Calculated properties

Q: What does harmonic transition-state theory on RPBE//rev-vdW-DF2 give for the reaction RuO(OH)* → RuO* + OH* on Ru(0001)?
A: The log10(k_f/s⁻¹) at 200 °C is 5.1, the log10(k_f/s⁻¹) at 300 °C is 6.5, the log10(k_f/s⁻¹) at 400 °C is 7.4 and the log10 of the reverse rate constant in s⁻¹ at 300 °C, per site at unit coverages is 6.8.

Q: What does harmonic transition-state theory on RPBE//rev-vdW-DF2 give for SiH3Br(a) → SiH2Br(a) + H(a) on the Mo(111) facet (remark: it probably has a faster way to split)?
A: The log10(k_f/s⁻¹) at 200 °C is 12.8, the log10(k_f/s⁻¹) at 300 °C is 12.8, the log10(k_f/s⁻¹) at 400 °C is 12.9, the log10 of the reverse rate constant in s⁻¹ at 300 °C, per site at unit coverages is 6.6 and the log10 of the reactive uptake coefficient per gas-surface collision at T = 300 °C is 0.0.